Computed values

Within PET-MAD-S 1.6 (machine-learned potential), Ta2Mo4BC3 [Amm2] is found to have a compression modulus of 280 GPa. Within LDA, the (001) surface of CoGa2Al6 [Immm] (6.2 Å film) (remark: doubtful: it includes the strain energy of another functional's geometry) is found to have a specific surface energy of 1.06 J/m2. Within HSE06+D3(BJ), Y<sub>2</sub>I<sub>3</sub> [C2/m] is found to have a calculated largest gap near E<sub>F</sub> of 0.957 eV and a calculated gap between the highest occupied and lowest unoccupied levels of 0.957 eV. Within PBEsol, neutral Nb on the Ge site in Nb<sub>6</sub>PtGe [Pm-3] (32-atom supercell, referenced to the pure elements) is found to have an energy of formation of 0.67 eV. Within r²SCAN, Ti<sub>2</sub>WMoC<sub>4</sub> [C2/m] is found to have a formation energy from the elements of -0.57 eV atom⁻¹. As measured, WN (phase not stated) has a work function of 5 eV. The (110) surface plane of WN [Pm-3m] (3.9 Å thick layer) was studied in rMS-RPBEl, where its E<sub>vac</sub> − E<sub>F</sub> equals 3.59 eV. Mg substituting for Ag in Ca2Ag [I4/mmm] (1 in 9) was studied in r2SCAN+SOC, where its substitution energy equals 0.63 eV. Within r2SCAN+rVV10, neutral Ti on the Zn site in MgTiZn<sub>2</sub> [P4/mmm] (32-atom host supercell) is found to have a density of states N(E) averaged over approximately E<sub>F</sub> ± 0.4 eV of 0.619 states/eV per atom.